Simulation summary

Q: What does r2SCAN give for Ba2CoN in I4/mcm?
A: The largest atomic moment is 1.34 μB, the magnetisation is 0.00 T, the size of the spin polarisation at Fermi level is 0.00 % and the lead of parallel spins over the best other order is -177 meV per magnetic atom.

Task: estimate the HSE06 result for PbMg2O4 in Pmma.
Answer: theoretical band gap 1.73 eV

Task: estimate the PBEsol result for Nb₂S₄Ti in Pnnm, No. 58.
Answer: shear modulus 84 GPa and Young's modulus 203 GPa

Q: What does r2SCAN give for InIrO in P21/c?
A: The density is 12.39 g/cm³, the energy above competing phases is 95 meV/atom, the cohesive energy is 5.10 eV/atom and the states at Fermi level is 0.29 per eV per atom.

Q: What does HSEsol give for Mg₂O₈Pb₃ in C2/m, No. 12?
A: The net magnetic moment is 0.00 μB/atom.

Q: What does r2SCAN give for AlB₄Cr₄ in Immm, No. 71?
A: The volume is 8.8 Å³/atom.

Q: What does r2SCAN give for Ba2C3 in Cmce?
A: The density is 4.45 g/cm³ and the cohesive energy is 5.52 eV/atom.

Task: estimate the r2SCAN result for Pd₂TiTl in Fm3̄m, No. 225.
Answer: volume 16.8 Å³/atom